Computed values

When hexagonal vanadium tungsten silicide (VWSi4) in P6422 is calculated with r²SCAN, the theoretical energy band gap is 0.00 eV.
We ran r²SCAN on cubic intermetallic BaPtAl (1 1 0) in P213 and found that its workfunction is 2.19 eV.
We ran GGA-PBE on hexagonal intermetallic LiRh in P-6m2 and found that its atomic volume is 13.4 Å^3/atom.
When monoclinic lutetium indium telluride (Lu5In2Te8) in P2/m is calculated with r2SCAN+rVV10, the atomic volume is 31.3 Å^3/atom.